DFT results

melt-quenched amorphous InGaZnO₄ (quench rate 270 K/ps), Ga atom (neighbours O at 1.83, 1.85, 1.87 and 1.93 Å; nearest metal Zn at 3.19 Å; 2.29 Å from the defect) at interstitial H (charge 0; as H on metal; nearest metals Zn at 1.8 Å, Ga at 2.3 Å, Zn at 2.4 Å, Ga at 2.5 Å and Ga at 3.3 Å) by HSE06 on r²SCAN geometries (remark: a learned potential made the glass; the structure isn't a minimum in HSE06; this form is never the stable one in HSE06) → net s spin on the atom (in its PAW sphere) -0.003 electrons, net p spin on the atom (in its PAW sphere) -0.005 electrons, net d spin on the atom (in its PAW sphere) 0.001 electrons